## CdHg2Zn3Te6 [Cm]
PBEsol results
calculated minimum direct band gap: 0.261 eV

## K4ZnP2 [R-3m], +4.5% biaxial strain parallel to (0001), zero out-of-plane strain
PBEsol results
calculated minimum direct band gap: 0.863 eV

## Mg5ZnO6 [P31m], under an applied pressure of 20 GPa
HSE06@PBE results
calculated minimum direct band gap: 5.354 eV

## SrPbTi2O6 [Imm2]
GW (G₀W₀@PBE) results
calculated minimum direct band gap: 3.654 eV